formula; symmetry; case; functional; remark; result
β-Si3N4; P63/m; Y on Si's site, charge -1, no free-carrier scattering, 1e20 defects/cm³, averaged over directions; PBEsol (partly with r2SCAN force constants) + T-matrix and Boltzmann transport; "the same calculation in r2SCAN missed its lab check on dopants that give free carriers; the defect's scattering is probably a little low; this method makes the pure crystal's conductivity far too high"; lattice thermal conductivity κL at 300 K including only the force-constant perturbation of the defect 59.2 W m⁻¹ K⁻¹
α-quartz SiO2; P3221; complex formed by an O-site vacancy and Al incorporated on the Si sublattice, charge -1, atom: Si with 3 O at 1.66 to 1.67 Å and 1 Al at 2.51 Å, 1.4 Å from the defect; r2SCAN ΔSCF; "such values missed their lab check; the frozen core may make Si's shifts 10 to 20% too large"; "EB(Si 2p) − EB(Si 2p, perfect crystal) -2.29 eV; Si 2p BE shift due to initial-state effects, relative to the perfect lattice -1.77 eV; core-hole screening component of the silicon 2p XPS chemical shift vs. the defect-free crystal -0.52 eV"
a free-standing (101) film of 3 cation layers cut from tetragonal (P42/nmc) HfO2; -; indexed on a 3.6 × 3.6 × 5.2 Å cell, bare; one-shot HSE06 on r2SCAN+rVV10 orbitals and geometries; "this method missed its lab check; the k-mesh can miss a band edge"; ionisation potential from the bulk valence band maximum averaged over the two faces 8.41 eV
pseudomorphic Ag overlayer on clean TiC(100); -; -; PBEsol; the same calculation in r2SCAN+rVV10 missed its lab check on wetting; "wetting energy per atom for monolayer 1 (relative to unstrained bulk metal, negative if wetting is favorable) 0.50 eV; per-atom energy of added monolayer 2 with the unstrained bulk metal as zero -0.42 eV; per-atom energy of added monolayer 3 with the unstrained bulk metal as zero 0.11 eV; change in surface free energy from the first ML at 0 K, with the metal chemical potential set to the bulk metal 0.87 J/m^2; first-layer binding energy per atom with respect to isolated gas-phase atoms (positive if bound) 2.58 eV"
dissociative electron capture by gaseous ZrOF to give ZrF + O⁻; -; -; ωB97M-V//ωB97X-D3(BJ); "not checked against measurements; a ground state's spin is unsure"; thermodynamic threshold (T = 0 K) 6.05 eV
alpha-Al2O3; -; O interstitial, net spin 2 μB at charge +2 and 1 μB at charge +1; HISS; "the same atoms are lower as another defect; the spin is unsure; from an extrapolated curve; such barriers missed their lab check, and real ones can be far lower"; Marcus barrier height for hole trapping at the defect with charge +1 0.22 eV
Si; Fd-3m; in compression along [100], other stresses relaxed; r2SCAN; -; "transverse strain perpendicular to the loading direction and to [010] at 0.8% compressive strain 0.2 %; transverse strain perpendicular to the loading direction and to [010] at 2% compressive strain 0.6 %; transverse strain perpendicular to the loading direction and to [010] at 4% compressive strain 1.2 %; transverse strain perpendicular to the loading direction and to [010] at 6% compressive strain 1.8 %; transverse strain perpendicular to the loading direction and to [010] at 8% compressive strain 2.5 %; transverse strain perpendicular to the loading direction and to [010] at 10% compressive strain 3.2 %"
CH3C(C)CHC(CH)CH3* + O* → CH3C(CH)CHC(C)CH2* + OH* on Ru(10-15); -; -; rev-vdW-DF2; this method missed its lab check; barrier height from the separately adsorbed reactants 1.32 eV
the aqueous oxidation of the Si-Sn bond of Si(OH)3-SnH3 (a cluster model of SiGeSn) by HO2⁻; -; 3 further explicit waters, etchant at 1 mol/L, multistep oxidation; LC-ωPBE-D3(BJ)/SMD//B3LYP-D4; "this method missed its lab check; the change with temperature is unreliable"; log10 of the pseudo-first-order Eyring rate constant per bond in s⁻¹ at 80 °C and 1 mol/L etchant 6.3
InGaZnO4 in the amorphous state; -; "Zn atom (with a share of the trapped electrons; neighbours O at 2.02, 2.02 and 2.03 Å; nearest metal In at 2.50 Å; 5.41 Å from the defect) at an O vacancy holding one H (charge -1; as H on metal; the missing O was bonded to 1 In and 3 Zn; nearest metals Zn at 1.7 Å, Zn at 1.9 Å, Zn at 2.6 Å, In at 3.1 Å and Ga at 3.3 Å)"; HSE06 ΔSCF on r2SCAN geometries; "not checked against measurements; a learned potential made the glass; metals trap two of the electrons, and in HSE06 such forms are almost never as stable as charge +1; without the cell's charged background, about 0.2 eV higher per unit of positive charge"; Zn 2p core-level binding energy shift relative to the Zn average in the defect-free film 0.19 eV
Si–Cl bond-breaking reaction of Si(SiH3)3–Cl, a cluster model for Si following halogen-based etching, with OH⁻(aq); -; 3 further explicit waters, etchant at 1 mol/L, direct path with no adduct; LC-ωPBE-D3(BJ)/SMD//B3LYP-D4; "this method missed its lab check; rough, as its top isn't a saddle"; "overall free-energy barrier ΔG‡ (25 °C, largest climb from the reactants or any earlier minimum) 45.9 kJ mol⁻¹; log10 of the pseudo-first-order Eyring rate constant per bond in s⁻¹ at 25 °C and 1 mol/L etchant 4.8"
Cu2O(100) with 5.6 bridging OH/nm² (model of native copper oxide); -; "reaction Hf(NMe2)4 → Hf(NMe2)3* + NMe2* (Hf(NMe2)4 = tetrakis(dimethylamido)hafnium) at a full inhibitor layer of acetic acid (bound by AcOH + OH* → C2H3O2* + H2O; 5.6 per nm²), 1.43 nm² cell"; optB88-vdW//r2SCAN+rVV10; "not checked against measurements; a surface atom is drawn up, over an unknown barrier; in the adsorbed product the ligand only bridges to the surface"; ΔE_rxn (separated reactants → adsorbed products) 1.35 eV
amorphous In-Zn mixed oxide with a molar In-to-Zn ratio of 1:3; -; "H atom (neighbours Zn at 1.64 Å (which has 3 O), Zn at 1.75 Å (3 O); nearest O at 2.64 and 2.97 Å) at an O vacancy holding one H (charge +1; as H on metal; the missing O was bonded to 4 Zn; nearest metals Zn at 1.7 Å, Zn at 2.0 Å, Zn at 2.4 Å, Zn at 2.6 Å and Zn at 3.4 Å)"; r2SCAN; "such values missed their lab check, which had only other elements; a learned potential made the glass; includes a lasting rearrangement of the glass"; "²H NMR quadrupolar coupling parameter C_Q 0.046 MHz; quadrupolar asymmetry 0.71"
NH-precovered Ir(111) (7.8 NH per nm²) with adsorbed NH2NH; -; 1.03 nm² cell; rev-vdW-DF2; the layer rearranges into a higher form than its reference, and a lower one may exist; "Bader charge on the adsorbate (net) -0.25 e; adsorption-induced work function change -0.30 eV; top harmonic vibrational frequency of the adsorbed species 3373 cm-1"
clean TiN(100) surface; -; "surface Ti atom (bonded to 5 N, and to O of the adsorbate; 0.2 Å above the adsorbate-free surface's top heavy atom) beside intact adsorbed acetone, coverage 0.86 per nm²"; r2SCAN on r2SCAN+rVV10 geometries; -; "ground-state q_Bader(Ti) 2.01 e; q_Bader(Ti) with the core hole (hole charge included) 1.66 e"
sinoite (Si2ON2); -; Pt incorporated on the Si sublattice, with the pure elements as reservoirs; HSE06; "a hybrid suits this metal reservoir poorly; not checked against measurements"; "formation energy with the Fermi level at midgap 8.58 eV; favored charge state for the Fermi level at the gap center -1 e; formation energy E_f of the defect with charge +1 for a Fermi level at the top of the valence band 8.41 eV; formation energy E_f of the defect with charge 0 for a Fermi level at the top of the valence band 9.47 eV; formation energy E_f of the defect with charge -1 for a Fermi level at the top of the valence band 11.88 eV; formation energy E_f of the defect with charge -2 for a Fermi level at the top of the valence band 15.88 eV"
inverse spinel Zn2SnO4; P4122; C incorporated on the Zn sublattice, on the 4a site with 6 O neighbours at a mean 2.13 Å, in the growth that favours it most, with chemical potentials relative to the elements of 0 eV for C and -0.99 eV for Zn; r2SCAN with HSE06 band edges; "a lower state may be missing; not checked against measurements"; "formation energy E_f of the defect with charge +2 for a Fermi level at the top of the valence band -2.16 eV; formation energy with the Fermi level at midgap 1.11 eV"
deposition of TiAl(s) from TiCl4(g) and 7/6 Al(CH3)3(g), releasing 1/6 AlCl3(g) and 7/2 CH3Cl(g); -; -; optB88-vdW//rev-vdW-DF2; this method missed its lab check, putting depositions too far uphill; "reaction energy (electronic) 4.44 eV; free energy change of the reaction at 200 °C, 1 bar of each gas 3.91 eV; free energy change of the reaction at 300 °C, 1 bar of each gas 3.79 eV; free energy change of the reaction at 400 °C, 1 bar of each gas 3.68 eV"
the reaction SiH3Cl* → SiH2Cl* + H* on Si-terminated Mo5Si3(110); -; -; harmonic transition-state theory on optB88-vdW//rev-vdW-DF2; "the same calculation in rev-vdW-DF2 missed its lab check on barriers; the barrier may be too low, as DFT didn't follow the whole path; it probably has a faster way to split"; "log10(kf/s⁻¹) at 200 °C 12.7; log10(kf/s⁻¹) at 300 °C 12.7; log10(kf/s⁻¹) at 400 °C 12.7; log10 of the reverse rate coefficient in s⁻¹ per surface site at 300 °C, for unit coverages of the reacting species 6.0; log10 of the reactive sticking coefficient at 300 °C 0.0"
isolated neutral Re–Pt atom pair; -; lowest electronic state found, head-on collision, by centre-of-mass energy; scalar-relativistic ωB97M-V; "not checked against measurements; lacks spin-orbit coupling, which matters here"; "classical turning point at 1 eV 1.892 Å; classical turning point at 3 eV 1.822 Å; classical turning point at 10 eV 1.661 Å; classical turning point at 30 eV 1.465 Å; classical turning point at 100 eV 1.227 Å; classical turning point at 300 eV 1.003 Å"
aqueous Si-N acid hydrolysis of Si(NHSiH3)(OH)2-NHSiH3 (SiN cluster model) with H3O⁺; -; 3 further explicit waters, etchant at 1 mol/L, associative path; ωB97M-V/SMD//B3LYP-D4; "this method missed its lab check; the change with temperature is unreliable; ωB97M-V's Si-N barriers are far below those from measured etch rates"; "overall free-energy barrier ΔG‡ (80 °C, largest climb from the reactants or any earlier minimum) 59.7 kJ mol⁻¹; log10 of the pseudo-first-order Eyring rate constant per bond in s⁻¹ at 80 °C and 1 mol/L etchant 4.0; overall free-energy barrier ΔG‡ (160 °C, largest climb from the reactants or any earlier minimum) 78.9 kJ mol⁻¹; log10 of the pseudo-first-order Eyring rate constant per bond in s⁻¹ at 160 °C and 1 mol/L etchant 3.4"
rutile TiO2 with 1 Zr for Ti in 8 formula units; -; (110) film at 0% biaxial strain, space group C2/m; r2SCAN+rVV10; "not checked against measurements; for one orientation of the dopants"; "total-energy difference (strained minus stress-free cell) 0.0 meV per formula unit; in-plane stress (σxx + σyy)/2 (tensile positive) 0.0 GPa"
titanium silicide (TiSi2); Fddd; C54 structure, axes b < a < c, in compression along [010], other stresses relaxed; r2SCAN; -; "(V − V0)/V0 at 0.8% strain in compression -0.6 %; (V − V0)/V0 at 2% strain in compression -1.5 %; (V − V0)/V0 at 4% strain in compression -2.9 %; (V − V0)/V0 at 6% strain in compression -4.2 %; (V − V0)/V0 at 8% strain in compression -5.4 %; (V − V0)/V0 at 10% strain in compression -6.5 %"
isolated neutral Ag–Ba atom pair; -; lowest electronic state found, head-on collision, by centre-of-mass energy; scalar-relativistic CCSD(T); not checked against measurements; "classical turning point at 1 eV 2.243 Å; classical turning point at 3 eV 2.067 Å; classical turning point at 100 eV 1.234 Å; classical turning point at 300 eV 0.991 Å; classical turning point at 1000 eV 0.731 Å; classical turning point at 3000 eV 0.528 Å"